First-principles data

Task: estimate the derived from a search for surface states (r2SCAN+rVV10) result for ZnBeTe2 (Pna21, #33) (remark: may differ on a face or cut of like energy).
Answer: share of the crystal's semilocal gap that the face keeps 96 %

Q: What does DD-r2SCANH with spin-orbit coupling give for CsLiO (P21/c, #14)?
A: The excess of the least direct gap over the band gap by DD-r2SCANH is 0.00 eV.

Q: What does r2SCAN+DMFT at 600 K, paramagnetic give for PdSbO4 (Cmmm) (double counting: following, kelvin: 600)?
A: The paramagnet's gap by DMFT is 0.0 eV.

Task: estimate the r2SCAN meta-GGA result for Tc3Co (P63/mmc, #194).
Answer: shear modulus 158 GPa and Young's modulus 403 GPa

Task: estimate the r2SCANh result for α-Bi2O3.
Answer: formation energy -1.24 eV per atom
Experiment gives it a formation enthalpy of -574 kJ/mol (monoclinic, 298 K).

Q: What does r2SCAN meta-GGA give for Sc2Ti4GeO13 (Cm)?
A: The bulk modulus is 186 GPa.

Q: What does HSE06 hybrid DFT give for CaTb2S4 (I-42d, #122) (remark: 4f levels left out)?
A: The calculated band gap is 3.06 eV.

Q: What does HSE06 with spin-orbit coupling give for NaCaSbTe3 (Imm2, #44)?
A: The excess of the least direct gap over the band gap by HSE06 with spin-orbit coupling is 0.03 eV and the narrowing of HSE06's band gap by spin-orbit coupling is 0.08 eV.

Task: estimate the r2SCAN meta-GGA result for Ca11As4Se5 (P-1, #2).
Answer: volume 29.7 Å³ per atom

Task: estimate the r2SCAN meta-GGA result for YZrAs2 (R-3m, #166).
Answer: volume 22.2 Å³ per atom

Task: estimate the r2SCAN0 result for Er8AgAl7O24 (P-1, #2) (remark: 4f moments left out; the magnetic order is undecided).
Answer: net magnetic moment 0.05 μB per atom

Q: What does r2SCAN+rVV10 give for Ag2Al2TeS3 (C2, #5)?
A: The bulk modulus is 63 GPa.

Q: What does r2SCAN meta-GGA give for La23RuO24(O2)12(011) (Pm, #6)?
A: The surface energy is 0.73 J/m².

Task: estimate the r2SCAN meta-GGA result for Y12Co35AuB24 (Cmmm, #65).
Answer: volume 10.9 Å³ per atom

Task: estimate the r2SCAN+rVV10 result for Y4O4NI(0001) (P-3m1, #164) (remark: may be polar).
Answer: surface energy 1.06 J/m²

Task: estimate the DD-RSH-CAM with spin-orbit coupling result for MgIn2Se4 (Imma, #74).
Answer: calculated band gap 1.16 eV